Computed values

Formula, Method, Log10 of the telegraph noise in µV
"threefold F beside two Sc in HfO2, 2.3 nm on 1 nm of SiO2 with a dipole of +0.2 V", HSE06 trap levels in a Markov noise model with charge-sheet steps, 2.00